Task: estimate the harmonic transition-state theory on optB88-vdW//rev-vdW-DF2 result for the reaction Co(tmeda)Cl2* → CoCl2* + tmeda* on Co/Si-terminated CoSi(100) precovered with 14.1 Si per nm² (1.56 nm² cell, tmeda: tetramethylethylenediamine) (remark: the same calculation in rev-vdW-DF2 missed its lab check on clean surfaces' barriers; the surface itself rearranges; a lower path, on which other bonds change too, may exist; only an estimate, as no saddle converged; may be too fast, as any rise to the separated fragments isn't counted; further bonds break past the saddle).
Answer: log10 of the reactive sticking coefficient at 300 °C 0.0

Q: What does r2SCAN with semicore states give for an O atom (bonded to 4 In at 2.13 to 2.19 Å) in amorphous In2O3 (defect-free, quenched sample 5) (remark: such values missed their lab check; a learned potential made the glass)?
A: The ¹⁷O quadrupolar coupling constant C_Q is -0.82 MHz.